Simulation summary

Within DFT-r2SCAN, aluminum on the silicon site at the undissociated screw dislocation in Si in Fd3̄m (Burgers vector 1/2⟨110⟩, line along ⟨110⟩, core structure: glide set, reconstructed with a double period, one defect per 15.4 Å of line) is found to have a shortest interatomic distance from Al in the bulk crystal (charge state -1) of 2.41 angstrom and a q_Löwdin(Al), bulk, defect charge -1 of 0.04 e.
Al on C's site at the 30° Shockley partial in C in Fd-3m (Burgers vector 1/6⟨112⟩, line along ⟨110⟩, glide plane (111), core structure: glide set, with its core atoms paired along the line, one defect per 10.1 Å of line) was studied in DFT-r2SCAN, where its shortest interatomic distance from Al in the bulk crystal (charge state -1) equals 1.77 angstrom and its q_Löwdin(Al), bulk, defect charge -1 equals 1.05 e.